When the reaction CH3CHCH* → CH3CCH* + H* on Ru(0001) is calculated with harmonic transition-state theory on RPBE//rev-vdW-DF2, the log10(k1/s⁻¹), forward step, T = 200 °C is 9.1, the log10(k1/s⁻¹), forward step, T = 300 °C is 9.8, the log10(k1/s⁻¹), forward step, T = 400 °C is 10.3 and the log10 of the site-normalized backward rate constant in s⁻¹ at unit coverages, 300 °C is 5.0.
We ran harmonic transition-state theory on rev-vdW-DF2 on Mo(CH2CHCH2)2* dissociation to Mo(CH2CHCH2)(CH2CHCH)* + H* at the (110) surface of molybdenum (remark: this method missed its lab check on barriers) and found that its log10(k1/s⁻¹), forward step, T = 200 °C is 7.9, its log10(k1/s⁻¹), forward step, T = 300 °C is 8.9, its log10(k1/s⁻¹), forward step, T = 400 °C is 9.6 and its log10 of the site-normalized backward rate constant in s⁻¹ at unit coverages, 300 °C is 7.8.
We ran harmonic transition-state theory on RPBE//rev-vdW-DF2 on the reaction Me-amd* → CH3NC(CH3)NCH2* + H* on Ir(111) (Me-amd: N,N'-dimethylacetamidinate) and found that its log10(k1/s⁻¹), forward step, T = 200 °C is 4.4, its log10(k1/s⁻¹), forward step, T = 300 °C is 5.9, its log10(k1/s⁻¹), forward step, T = 400 °C is 7.0 and its log10 of the site-normalized backward rate constant in s⁻¹ at unit coverages, 300 °C is 3.9.
When dissociation of adsorbed O2 into 2 adsorbed O atoms on Rh(111) at an O precoverage of 11.9 nm⁻² (1.01 nm² cell) is calculated with harmonic transition-state theory on optB88-vdW//rev-vdW-DF2 (remark: the same calculation in rev-vdW-DF2 missed its lab check on clean surfaces' barriers), the log10(k1/s⁻¹), forward step, T = 200 °C is 9.1, the log10(k1/s⁻¹), forward step, T = 300 °C is 9.8, the log10(k1/s⁻¹), forward step, T = 400 °C is 10.3 and the log10 of the site-normalized backward rate constant in s⁻¹ at unit coverages, 300 °C is -2.6.